Compound  Space group  System  Functional  d_min(Re–O), q = +4 [Å]  Δr(Re) from the lattice site, q = +4 [Å]  d_min(Re–O), q = +3 [Å]  Δr(Re) from the lattice site, q = +3 [Å]  d_min(Re–O), q = +2 [Å]  Δr(Re) from the lattice site, q = +2 [Å]
α-Ga2O3  R-3c  Re on Ga's site  DD-RSH-CAM  1.76  0.10  1.74  0.09  1.87  0.09